{"compound": "cubic WSTe", "space_group": "F-43m", "system": "chlorine substitutional on sulfur, substituted fraction x = 1/16", "method": "r²SCAN", "remark": "doubtful: the cells may differ in a second way, such as a distortion that only some of them made, so their differences needn't come from the stated change", "unit cell dimension a [angstrom]": 10.28, "relative change in volume per atom [%]": -0.226}
{"compound": "tetragonal Ta4CrFe3", "space_group": "P4/mmm", "system": "neutral vacancy on the tantalum sublattice (next to 8 Fe), 32-atom simulation cell", "method": "PBEsol+DMFT", "long-time d-shell moment in the paramagnet (maximum over sites) [Bohr magnetons]": 0.650, "largest instantaneous d-electron local moment [Bohr magnetons]": 1.843}
{"compound": "(10-10) hexagonal Mg2NiSi surface", "space_group": "P6_3/mmc", "system": "7.1 Å slab", "method": "r2SCAN+rVV10", "density of states within about 0.4 eV of the Fermi energy [states/eV per atom]": 0.415}
{"compound": "tetragonal Mg2Rh5AlB2", "space_group": "P4/mbm", "method": "GGA-PBEsol", "ΔEf [eV per atom]": -0.7}
{"compound": "trigonal ZrMo2O8", "space_group": "P-3m1", "system": "palladium substitutional on molybdenum, 25% Pd-doped", "method": "HSE06+D3", "remark": "doubtful: two programs disagree under rVV10", "unit cell dimension a [angstrom]": 5.817, "lattice constant c [angstrom]": 6.260, "relative change in volume per atom [%]": 1.278}
{"compound": "monoclinic CaAl2O4", "space_group": "P2_1/m", "system": "potassium substitutional on calcium, substituted fraction x = 1/4", "method": "WC", "remark": "doubtful: the moment doesn't fit the electron count, so bands are partly filled on this k-mesh", "cell spin magnetic moment [Bohr magnetons]": 0.783, "maximum site-projected spin moment [Bohr magnetons]": 0.087}
{"compound": "CaPtH4", "system": "(001) film, about 10 Å thick (on the ordered crystal's own axes), with F for the outermost H", "method": "HSE", "CBM depth below vacuum [eV]": 2.9}
{"compound": "CdZn3S2Se2", "space_group": "Cm", "system": "(010) surface, 9.9 Å film", "method": "HSE", "calculated band-gap energy [eV]": 2.8}
{"compound": "(11-20) hexagonal KYO2 surface", "space_group": "P6_3/mmc", "system": "6.9 Å slab", "method": "GGA-PBEsol", "CBM depth below vacuum [eV]": 1.0}
{"compound": "Ir4CoAl5", "space_group": "P4/mmm", "system": "(110) surface, 6.3 Å film", "method": "GGA-PBEsol", "calculated band-gap energy [eV]": 0.0}
{"compound": "trigonal Li2TeF6", "space_group": "P-31m", "method": "r²SCAN", "c13 [GPa]": 46.86, "c33 [GPa]": 105.6, "c44 [GPa]": 47.50, "Voigt-Reuss-Hill Poisson ratio ν_VRH": 0.263, "polycrystalline longitudinal elastic wave velocity vl [km/s]": 5.119, "aggregate shear-wave velocity VS [km/s]": 2.904}
{"compound": "Y3ScAg2", "space_group": "P4/mmm", "system": "(110) surface, 10.1 Å film", "method": "r2SCAN+SOC", "electron work function [eV]": 3.1}
{"compound": "Sc2Ge3S3Te3", "space_group": "R3m", "system": "Mn substituting for Sc (3-fold site), 1 in 6", "method": "HSE", "cell spin magnetic moment [Bohr magnetons]": 4.46, "maximum site-projected spin moment [Bohr magnetons]": 4.478}
{"compound": "monoclinic Mn2FeCo5Ni12", "space_group": "Pm", "method": "PET-OMat-S (machine-learned potential)", "ΔEf [eV per atom]": 0.0}
{"compound": "trigonal Zr2Pd4ZnAl", "space_group": "P-3m1", "system": "neutral vacancy on the zinc sublattice, 72-atom simulation cell", "method": "AM05", "density of states within about 0.4 eV of the Fermi energy [states/eV per atom]": 0.578}
{"compound": "(100) tetragonal BaSn2Ge2 surface", "space_group": "I4/mmm", "system": "4.9 Å slab", "method": "GGA-PBEsol", "electron work function [eV]": 3.7}